compound; space group; method; result; measured
orthorhombic Na3AlP2; Ibam; r2SCAN; "density 1.96 g/cm³; formation energy ΔEcp relative to the most competing phases -73 meV/atom; cohesive energy 2.92 eV/atom"; density = 1.94 g/cm³ (orthorhombic, X-ray density)
Mg3As2Cl12; Cm; r2SCAN+rVV10; total magnetic moment per atom 0.0 Bohr magnetons per atom; -